- amorphous InGaZnO4 (cooled at 270 K/ps), Ga atom (bonded to 4 O; 3.59 Å from the defect) at an O vacancy holding one H (charge +1; as H on metal; the missing O was bonded to 2 In and 1 Ga; nearest metals Ga at 1.5 Å, In at 2.2 Å, In at 2.7 Å, Ga at 3.5 Å and Ga at 3.6 Å): r²SCAN (remark: not checked against measurements; a learned potential made the glass; without the cell's charged background, about 0.2 eV higher per unit of positive charge; with the core hole its sign may differ) initial-state Ga 1s binding-energy shift (relative to its element's mean in the defect-free film) 0.18 eV, initial-state Ga 1s binding-energy shift (relative to the same atom without the defect) -0.07 eV